Simulation summary

a Hf adatom on Rh(100) was studied in r²SCAN+rVV10 (remark: the program warned about an electronic state), where its distance to the nearest Rh atom (at its lowest site) equals 2.50 Å, its height above the clean surface's outermost atom (at its lowest site) equals 1.67 Å, its Bader charge (at its lowest site) equals 1.40 e and its magnitude of its Hirshfeld spin moment (at its lowest site) equals 0.00 μB.